First-principles data

We ran r2SCAN on an asymmetric Σ9 (5 5 11)/(1 1 13) grain boundary in FCC Al with tilt axis [1-10] (remark: may depend on the cell's size) and found that its shortest Al-Al contact is 2.64 Å.